Computed values

Calculations on chromium at the nickel position in In3Ni2 (P-3m1, no. 164) (1-in-12 replacement) with GGA-PBEsol yield a substitution energy E_sub of 1.68 eV. Calculations on Al substituting for Mg in MgYCu (Pbcm) (1 in 8) with r²SCAN yield a substitution energy E_sub of -0.73 eV. Calculations on tin at the selenium position in wurtzite cadmium selenide (P6_3mc, no. 186) (1-in-18 replacement) with r2SCAN+D3(BJ) (remark: doubtful: it includes the strain energy of another functional's geometry) yield a substitution energy E_sub of 3.75 eV. With GGA-PBEsol, we obtain for tellurium at the phosphorus position in Cu5AgP (P4/mmm, no. 123) (1-in-4 replacement) a substitution energy E_sub of 1.57 eV. Calculations on aluminum at the zinc position (next to 12 Ni, 1 Zn and 3 Zr) in Zn3Ni8Zr (P3m1, no. 156) (1-in-9 replacement) with r2SCAN+SOC (remark: doubtful: it includes the strain energy of another functional's geometry) yield a substitution energy E_sub of -0.76 eV. With DFT-LDA, we obtain for Zn substituting for Pd in ZrPdSi (Pnma) (1 in 8) (remark: doubtful: it includes the strain energy of another functional's geometry) a substitution energy E_sub of 1.46 eV. Calculations on calcium at the magnesium position (4-fold site) in Mg9Si5 (P6_3/m, no. 176) (1-in-18 replacement) with HSE yield a substitution energy E_sub of -0.47 eV. With GGA-PBEsol, we obtain for Ga substituting for B (6-fold site) in Nb7Ru6B8 (P6/m) (1 in 16) a substitution energy E_sub of 1.55 eV.